Within r²SCAN+rVV10, a ferroelectric Pca2_1 HfO₂(001) film sandwiched between Ti-terminated TiN(111) electrodes under short-circuit conditions (8 cation planes thick, rock-salt TiN strained to fit the film, abrupt single-domain model, polarization counted from cubic fluorite, with 1/2 O removed and 1/2 N added for each outermost cation at its top interface, polarized away from the top interface) (remark: not checked against measurements) is found to have an out-of-plane polarization at the film center normalized to the bulk value of 95 %.
Within r²SCAN+rVV10, the Mo/o-HfO₂/Mo stack in short circuit ((001)-oriented Pca2_1 film, (110)-oriented metal) (8 cation planes thick, bcc Mo strained to fit the film, abrupt single-domain model, polarization counted from cubic fluorite, with 1/2 O added and 1/2 H added for each outermost cation at its top interface, polarized away from the top interface) (remark: not checked against measurements) is found to have an out-of-plane polarization at the film center normalized to the bulk value of 104 %.